We ran hybrid DFT (HSE06) on the (110) surface of CaBiS$_2$Br in C2/m (7.7 Å film) and found that its theoretical E$_g$^dir is 3.074 eV.
We ran DFT (r2SCAN) on Ga$_2$Al$_3$As$_3$Sb$_2$ in Imm2 and found that its theoretical E$_g$^dir is 1.105 eV.
When the (101) surface of NaTlO$_2$ in I4$_1$/amd (8.5 Å film) is calculated with hybrid DFT (HSE06), the theoretical E$_g$^dir is 2.527 eV.
We ran r2SCAN+D4+SOC on the (110) surface of RaF$_2$ in Fm-3m (9.0 Å film) and found that its theoretical E$_g$^dir is 5.930 eV.
When the (010) surface of InAl4As3Sb2 in Cm (4.2 Å film) is calculated with hybrid DFT (HSE06), the theoretical E$_g$^dir is 2.375 eV.
When a two-dimensional crystal of GaSe$_2$ in P-1 (1 layer) is calculated with HISS, the theoretical E$_g$^dir is 1.957 eV and the hole effective mass (harmonic mean over directions) is 1.657 m0.
We ran sX-LDA on Cd2HgSSe2 in Cmc21 and found that its theoretical E$_g$^dir is 0.937 eV.
We ran GW (G0W0 from PBEsol) on the (010) surface of MgSnPAs in Cc (4.2 Å film) and found that its theoretical E$_g$^dir is 2.831 eV.
We ran hybrid DFT (HSE06) on the (100) surface of Rb$_2$GeClBr$_3$ in Immm (12.9 Å film) and found that its theoretical E$_g$^dir is 2.141 eV.
We ran HSE12s on a two-dimensional crystal of KSnFBr$_2$ in P2$_1$/m (1 layer) and found that its theoretical E$_g$^dir is 4.071 eV.
We ran DFT-PBEsol on NaSrBi in P-62m and found that its theoretical E$_g$^dir is 0.275 eV.
When the (100) surface of SrGaN in P4/nmm (3.8 Å film) is calculated with hybrid DFT (HSE06), the theoretical E$_g$^dir is 1.354 eV.
When the (010) surface of AgSbTe$_2$ in C2/m (4.3 Å film) is calculated with hybrid DFT (HSE06), the theoretical E$_g$^dir is 1.364 eV.
When ZrPbO$_4$ in I4$_1$/a is calculated with sX-LDA, the theoretical E$_g$^dir is 2.969 eV.
We ran r2SCAN+D3(BJ) on the (110) surface of In2PSb in I-42d (8.8 Å film) and found that its theoretical E$_g$^dir is 1.339 eV.
We ran hybrid DFT (HSE06) on InGa$_2$As$_2$Sb in Cm and found that its theoretical E$_g$^dir is 0.575 eV.